Computed values

formula; space group; case; functional; result
lanthanum yttriate(010) slab; No. 11; 3.7 Å film; HSE06@PBE; ionization energy 5.73 eV
CsRbFCl(110) slab; No. 99; 6.3 Å film; DFT-PBE; surface energy 0.09 J/m2
Y3TiO6; No. 146; -; optB88-vdW; largest spin moment on one atom 0.782 μB
HfTiSi4; No. 22; neutral V_{Si} defect (10-fold site), 36-atom cell; DFT-PBEsol; "mean outward shift of the defect site's first shell of neighbours -0.011 Å; largest shift of a host atom 0.052 Å"